Computed values

monoclinic F8Ga2Pd [C2/m, #12] by HSE06 (remark: doubtful: a missing or small moment may come from starting with too little spin, or none) => theoretical band gap 2.77 eV
Cu9In4 [P-43m], at 10 GPa by HSE06 => theoretical band gap 0.00 eV